B3 magnesium selenide (110) surface, 8.4 Å thick film | r²SCAN | avg. NN distance r$_{NN}$: 2.511 Å | film thickness (nucleus to nucleus): 6.586 Å | shortest interatomic distance d$_{min}$: 2.490 Å
orthorhombic tridymite (silica) (C222$_{1}$, no. 20), (110) slab, 13.1 Å thick film | GGA-PBE | avg. NN distance r$_{NN}$: 1.603 Å | film thickness (nucleus to nucleus): 12.03 Å | shortest interatomic distance d$_{min}$: 1.545 Å
monoclinic Ga$_{2}$Al$_{3}$P$_{3}$As$_{2}$ (010) surface (Cm, no. 8), 5.9 Å thick film | GGA-PBEsol | avg. NN distance r$_{NN}$: 2.362 Å | film thickness (nucleus to nucleus): 4.499 Å | shortest interatomic distance d$_{min}$: 2.322 Å
2H delafossite copper aluminum oxide (11$\bar{2}$0) surface, 7.1 Å thick film | GGA-PBEsol | avg. NN distance r$_{NN}$: 1.834 Å | film thickness (nucleus to nucleus): 5.808 Å | shortest interatomic distance d$_{min}$: 1.774 Å
beta-gallium selenide (P6$_{3}$/mmc, no. 194), ultrathin sheet, 2-layer slab | PBE+D3(BJ) | avg. NN distance r$_{NN}$: 2.459 Å | z$_{max}$ − z$_{min}$ of the atomic positions: 12.79 Å | average spacing between adjacent layers: 7.981 Å
trigonal WSSe (P3m1, no. 156), ultrathin sheet, 3-layer slab | PBE+D3(BJ) | avg. NN distance r$_{NN}$: 2.454 Å | z$_{max}$ − z$_{min}$ of the atomic positions: 15.77 Å | average spacing between adjacent layers: 6.251 Å
trigonal Co$_{2}$NiSi$_{6}$ (11$\bar{2}$0) surface (P$\bar{3}$m1, no. 164), 7.5 Å thick film | DFT-LDA | avg. NN distance r$_{NN}$: 2.274 Å | film thickness (nucleus to nucleus): 5.729 Å | shortest interatomic distance d$_{min}$: 2.241 Å
tetragonal strontium titanate (100) surface (I4/mcm, no. 140), 10.9 Å thick film | DFT-LDA | avg. NN distance r$_{NN}$: 1.970 Å | film thickness (nucleus to nucleus): 10.13 Å | shortest interatomic distance d$_{min}$: 1.746 Å